Calculated properties

a-InGaZnO₄ (low density, 4.75 g/cc), O atom (of a hydroxyl; neighbours Zn at 2.11 Å (which has 4 O), In at 2.24 Å (5 O), Zn at 2.25 Å (4 O); H at 0.975 Å; 0.98 Å from the defect) at interstitial H (charge +1; as a hydroxyl; nearest metals Zn at 2.4 Å, Zn at 2.4 Å, Ga at 2.7 Å, In at 2.9 Å and Zn at 3.4 Å), broadened by 1 eV, energy scale aligned to the experimental peak of ZnO; LAK with a full core hole on r2SCAN geometries (remark: such values missed their lab check; a learned potential made the glass); leading-edge position of the O K-edge XAS at σ_abs = 0.25 Mb 533.28 eV; O K-edge absorption centroid position in the 528–548 eV window 538.94 eV; E_peak (O K-edge XAS, peak 1 of 3) 535.9 eV; O K-edge absorption peak energy (2nd of 3 peaks) 538.7 eV; O K-edge XANES peak position (peak 3 of 3) 540.5 eV
bare (110)-oriented tungsten surface, ordered monolayer of the phosphonic acid C8H19O3P (R-PO(OH)2 → RPO3* + H2, R = octyl); BEEF-vdW on rev-vdW-DF2 geometries (remark: not checked against measurements; a small difference, which magnifies errors); grafting energy per additional molecule between grafting densities of 3.54 and 4.04 nm⁻² (negative = favourable) -3.2 eV; grafting energy per additional molecule between grafting densities of 4.04 and 4.72 nm⁻² (negative = favourable) -3.3 eV
Mo-site-doped 2H-MoSe₂ (P63/mmc) with an atomic ratio Re/(Mo + Re) of 2% (3.2×10²⁰ cm⁻³), layered bulk, neutral dopants in a periodic supercell, undoped r2SCAN+rVV10 lattice parameters, without SOC; LAK on r2SCAN+rVV10 geometries (remark: the same calculation in HSE06 missed its lab check; the sampled k-points may miss some valleys); electron optical effective mass 0.652 m_e; Drude plasma frequency 0.826 eV
isolated Si⁰–Rb⁰ atom pair, spin-polarized (unrestricted), lowest state found; scalar-relativistic ωB97M-V (remark: unlike r2SCAN's); excess of α over β electrons at an interatomic distance of 0.45 Å 1; excess of α over β electrons at an interatomic distance of 0.5 Å 1; excess of α over β electrons at an interatomic distance of 0.6 Å 1; excess of α over β electrons at an interatomic distance of 1 Å 1; excess of α over β electrons at an interatomic distance of 2.2 Å 1